crystal, symmetry, functional, result
monoclinic intermetallic Sc₅Co₂, "C2/c, #15", r²SCAN, "spread of the superconducting gap over the Fermi surface in r2SCAN, with any correction for spin-orbit coupling 23 %; London penetration depth without defects in r2SCAN, with any correction for spin-orbit coupling 170 nm; coherence length without defects in r2SCAN, with any correction for spin-orbit coupling 20 nm; product of λ and the phonons' mean square energy in r2SCAN, with any correction for spin-orbit coupling 218 meV²; logarithmic mean energy of the phonons that couple 13.5 meV"
tetragonal barium nickel phosphide (BaNi₂P₂), "I4/mmm, #139", r²SCAN, "spread of the superconducting gap over the Fermi surface in r2SCAN, with any correction for spin-orbit coupling 50 %; London penetration depth without defects in r2SCAN, with any correction for spin-orbit coupling 51 nm; coherence length without defects in r2SCAN, with any correction for spin-orbit coupling 124 nm; product of λ and the phonons' mean square energy 283 meV²; logarithmic mean energy of the phonons that couple in r2SCAN, with any correction for spin-orbit coupling 15.3 meV"
cubic palladium cadmium hydride (Pd₃CdH), "Pm3̄m, #221", r²SCAN, "spread of the superconducting gap over the Fermi surface in r2SCAN, with any correction for spin-orbit coupling 208 %; London penetration depth without defects in r2SCAN, with any correction for spin-orbit coupling 45 nm; coherence length without defects in r2SCAN, with any correction for spin-orbit coupling 249 nm; product of λ and the phonons' mean square energy in r2SCAN, with any correction for spin-orbit coupling 538 meV²; logarithmic mean energy of the phonons that couple in r2SCAN, with any correction for spin-orbit coupling 20.7 meV"
tetragonal zirconium titanium nitride (Zr₄TiN₅), "I4/m, #87", r²SCAN, "spread of the superconducting gap over the Fermi surface in r2SCAN, with any correction for spin-orbit coupling 43 %; London penetration depth without defects in r2SCAN, with any correction for spin-orbit coupling 37 nm; coherence length without defects in r2SCAN, with any correction for spin-orbit coupling 35 nm; product of λ and the phonons' mean square energy in r2SCAN, with any correction for spin-orbit coupling 1161 meV²; logarithmic mean energy of the phonons that couple in r2SCAN, with any correction for spin-orbit coupling 24.2 meV; depairing current density without defects 216 MA/cm²"
monoclinic titanium niobium carbide (Ti₂NbC), "C2/m, #12", r²SCAN, "spread of the superconducting gap over the Fermi surface in r2SCAN, with any correction for spin-orbit coupling 88 %; London penetration depth without defects in r2SCAN, with any correction for spin-orbit coupling 60 nm; coherence length without defects in r2SCAN, with any correction for spin-orbit coupling 77 nm; product of λ and the phonons' mean square energy in r2SCAN, with any correction for spin-orbit coupling 414 meV²; logarithmic mean energy of the phonons that couple 16.4 meV"
orthorhombic zirconium niobium carbide (ZrNb₂C₃), "Immm, #71", r²SCAN, "spread of the superconducting gap over the Fermi surface in r2SCAN, with any correction for spin-orbit coupling 31 %; London penetration depth without defects in r2SCAN, with any correction for spin-orbit coupling 43 nm; coherence length without defects in r2SCAN, with any correction for spin-orbit coupling 62 nm; product of λ and the phonons' mean square energy in r2SCAN, with any correction for spin-orbit coupling 1253 meV²; logarithmic mean energy of the phonons that couple in r2SCAN, with any correction for spin-orbit coupling 28.1 meV"
tetragonal intermetallic Zr₉TiIn₂, "P4/mmm, #123", r²SCAN, "spread of the superconducting gap over the Fermi surface in r2SCAN, with any correction for spin-orbit coupling 39 %; London penetration depth without defects 94 nm; coherence length without defects in r2SCAN, with any correction for spin-orbit coupling 53 nm; product of λ and the phonons' mean square energy in r2SCAN, with any correction for spin-orbit coupling 177 meV²; logarithmic mean energy of the phonons that couple in r2SCAN, with any correction for spin-orbit coupling 14.2 meV"
hexagonal GeN₂Sc₃, "P6₃/mmc, #194", r²SCAN, "spread of the superconducting gap over the Fermi surface in r2SCAN, with any correction for spin-orbit coupling 245 %; London penetration depth without defects in r2SCAN, with any correction for spin-orbit coupling 64 nm; coherence length without defects in r2SCAN, with any correction for spin-orbit coupling 2846 nm; product of λ and the phonons' mean square energy in r2SCAN, with any correction for spin-orbit coupling 217 meV²; logarithmic mean energy of the phonons that couple in r2SCAN, with any correction for spin-orbit coupling 11.1 meV; depairing current density without defects 0.86 MA/cm²"
cubic praseodymium nickel germanide (Pr₁₂Ni₆Ge), "Im3̄, #204", r²SCAN, "spread of the superconducting gap over the Fermi surface in r2SCAN, with any correction for spin-orbit coupling 18 %; London penetration depth without defects in r2SCAN, with any correction for spin-orbit coupling 134 nm; coherence length without defects in r2SCAN, with any correction for spin-orbit coupling 18 nm; product of λ and the phonons' mean square energy in r2SCAN, with any correction for spin-orbit coupling 97 meV²; logarithmic mean energy of the phonons that couple 7.3 meV"
bct In, -, r²SCAN, "spread of the superconducting gap over the Fermi surface in r2SCAN, with any correction for spin-orbit coupling 36 %; London penetration depth without defects in r2SCAN, with any correction for spin-orbit coupling 27 nm; coherence length without defects in r2SCAN, with any correction for spin-orbit coupling 230 nm; product of λ and the phonons' mean square energy 52.3 meV²; logarithmic mean energy of the phonons that couple in r2SCAN, with any correction for spin-orbit coupling 5.0 meV"
Ti3InC4, Pm-3m, r²SCAN, "spread of the superconducting gap over the Fermi surface in r2SCAN, with any correction for spin-orbit coupling 86 %; London penetration depth without defects in r2SCAN, with any correction for spin-orbit coupling 52 nm; coherence length without defects in r2SCAN, with any correction for spin-orbit coupling 501 nm; product of λ and the phonons' mean square energy in r2SCAN, with any correction for spin-orbit coupling 737 meV²; logarithmic mean energy of the phonons that couple in r2SCAN, with any correction for spin-orbit coupling 29.2 meV; thermodynamic critical field at 0 K 10 mT"